DFT results

At the HSE06 hybrid DFT level, the complex formed by an interstitial Li atom and Hf-site La in monoclinic HfO$_{2}$ (charge +2, spin 1, about C1 symmetry, nucleus: O with 1 Li at 2.03 Å, 2 Hf at 2.08 to 2.30 Å, 1 O at 2.22 Å and 1 La at 2.38 Å, with the most spin) shows an a$_{iso}$(¹⁷O) of -34.3 MHz, a ¹⁷O dipolar hyperfine coupling T (A∥ = a$_{iso}$ + 2T) of -42.4 MHz, an oxygen-17 quadrupole coupling constant (QCC) of -8.86 MHz, an EFG asymmetry parameter η of 0.10, a ∫(ρ↑ − ρ↓) dV over the atom's Voronoi cell of 0.534 electrons and an integrated s spin density inside the atomic PAW sphere of 0.012 electrons. According to HSE06 hybrid DFT, Rh on Zr's site in monoclinic ZrO2 [P21/c] (charge +1, spin 1, about C1 symmetry, nucleus: O with 4 Zr at 2.14 to 2.29 Å, 3.71 Å from the atom with the most spin) has an a$_{iso}$(¹⁷O) of -1.88 MHz, a ¹⁷O dipolar hyperfine coupling T (A∥ = a$_{iso}$ + 2T) of -0.99 MHz, an oxygen-17 quadrupole coupling constant (QCC) of -0.78 MHz, an EFG asymmetry parameter η of 0.84, a ∫(ρ↑ − ρ↓) dV over the atom's Voronoi cell of 0.011 electrons and an integrated s spin density inside the atomic PAW sphere of 0.001 electrons. According to DD-PBE0 on HSE06 geometries, the complex formed by Al-site La and Al-site La in corundum (Al$_{2}$O$_{3}$) (charge -1, spin 1/2, about C1 symmetry, nucleus: O with 4 Al at 1.87 to 2.04 Å, 3.04 Å from the atom with the most spin) has an a$_{iso}$(¹⁷O) of -16.3 MHz, a ¹⁷O dipolar hyperfine coupling T (A∥ = a$_{iso}$ + 2T) of -0.94 MHz, an oxygen-17 quadrupole coupling constant (QCC) of 1.98 MHz and a ∫(ρ↑ − ρ↓) dV over the atom's Voronoi cell of 0.016 electrons.